DFT results

At the GGA-PBE level, beta-tritin tetranitride shows an elastic constant C44 of 33.44 GPa.

According to MACE-MPA-0 (machine-learned potential), Zn5CuO6 (space group P31m, No. 157) has an elastic constant C44 of 29.29 GPa, a Poisson's ratio (Hill average) of 0.382, a longitudinal speed of sound in a polycrystal of 5.571 km/s, a transverse speed of sound in a polycrystal of 2.437 km/s and an elastic Debye temperature of 354.3 K.

At the MACE-MPA-0 (machine-learned potential) level, Mo5TaN6 (space group P3m1, No. 156) shows an elastic constant C44 of 14.27 GPa, a Poisson's ratio (Hill average) of 0.427, a longitudinal speed of sound in a polycrystal of 5.534 km/s, a transverse speed of sound in a polycrystal of 1.976 km/s and an elastic Debye temperature of 290.9 K.

According to PET-OMat-S (machine-learned potential), AlInCuTi (space group P4mm, No. 99) has an elastic constant C44 of 63.86 GPa, a Poisson's ratio (Hill average) of 0.283, a longitudinal speed of sound in a polycrystal of 5.139 km/s, a transverse speed of sound in a polycrystal of 2.827 km/s and an elastic Debye temperature of 369.3 K.

According to PET-MAD-S 1.6 (machine-learned potential), Ti2CSi (space group R-3m, No. 166) has an elastic constant C44 of 109.5 GPa, a Poisson's ratio (Hill average) of 0.210, a longitudinal speed of sound in a polycrystal of 8.117 km/s, a transverse speed of sound in a polycrystal of 4.919 km/s and an elastic Debye temperature of 687.6 K.

According to SevenNet-l3i5 (machine-learned potential), PtZnRb2Cl6 (space group P-3m1, No. 164) has an elastic constant C44 of 1.28 GPa and a Poisson's ratio (Hill average) of 0.374.

According to SevenNet-0 (machine-learned potential), ScAgF4 (space group R-3m, No. 166) has an elastic constant C44 of 11.54 GPa, a Poisson's ratio (Hill average) of 0.416, a longitudinal speed of sound in a polycrystal of 4.432 km/s, a transverse speed of sound in a polycrystal of 1.677 km/s and an elastic Debye temperature of 236.8 K.

At the SevenNet-0 (machine-learned potential) level, PtCoFe2 (space group P-6m2, No. 187) shows an elastic constant C44 of 50.69 GPa, a Poisson's ratio (Hill average) of 0.428, a longitudinal speed of sound in a polycrystal of 5.309 km/s, a transverse speed of sound in a polycrystal of 1.883 km/s and an elastic Debye temperature of 267.8 K.

At the GGA-PBEsol level, α-wolfram shows an elastic constant C44 of 152.0 GPa, a Poisson's ratio (Hill average) of 0.291, a longitudinal speed of sound in a polycrystal of 5.259 km/s, a transverse speed of sound in a polycrystal of 2.855 km/s and an elastic Debye temperature of 378.8 K. When it is measured, the C44 is 151.4 GPa (cubic, single crystal, 293 K), the Poisson's ratio is 0.28 (wire), the longitudinal speed of sound is 5220 m/s, or 5.22 km/s (298 K, annealed), the transverse speed of sound is 2.89 km/s (ultrasonic) and the Debye temperature is 310 K (bcc, 298 K).

According to GGA-PBE, GaYN2 (space group P4/mmm, No. 123) has an elastic constant C44 of 100.2 GPa.

At the PET-OMat-S (machine-learned potential) level, Co3IrSi4 (space group R3, No. 146) shows an elastic constant C44 of 95.45 GPa.

According to DFT-LDA, NiMg3O4 (space group Pm-3m, No. 221) (remark: not the ground state) has an elastic constant C44 of 128.8 GPa, a Poisson's ratio (Hill average) of 0.219, a longitudinal speed of sound in a polycrystal of 8.926 km/s, a transverse speed of sound in a polycrystal of 5.353 km/s and an elastic Debye temperature of 852.6 K.